Computed values

compound  symmetry  case  method  first-shell O bond distance (max.) [Å]
beta-TeO2  Pbca  -0.8% uniaxial strain along [001]  HSE06+D3  2.123
paramontroseite VO2  Pnma, no. 62  -  DFT (r2SCAN)  2.085